Calculated properties

Formula & Space group & System & Functional & Computed E_gap [eV] & lab value \\
\hline
trigonal LaCu2P2 & #164 & (11-20) slab, 7.9 Å thin film & r²SCAN+rVV10 & 0.00 & - \\
rocksalt SrO & - & - & B1WC & 4.58 & band gap = 6.0 eV (NaCl type, approximate) \\
monoclinic YAgSn2S4 & #10 & - & DD-RSH-CAM & 1.07 & - \\
monoclinic Ir2SbAsTe2 & #4 & - & HSE06 & 1.19 & - \\
Au2GaSb & I-42d & (110) surface, 9.6 Å film & LDA & 0.00 & - \\
orthorhombic Ba2Mg6SiGe2 & #38 & - & LAK & 0.00 & - \\
Au2Cu3Al2 & - & (001) film, about 13 Å thick (on the ordered crystal's own axes), with Si for the outermost Al & HISS & 0.00 & - \\
orthorhombic Pb2HgF6 & #71 & (001) slab, 12.2 Å thin film & HSE06 & 4.42 & - \\
Ni3PdCu & Cmcm & - & HSE06 & 0.00 & - \\
Be2ZnHgS4 & Pm & - & sX-LDA & 2.33 & - \\
tetragonal Y4Sc3 & #139 & - & vdW-DF & 0.00 & - \\
rhombohedral Au3Sb2 & #166 & - & PBEsol & 0.00 & - \\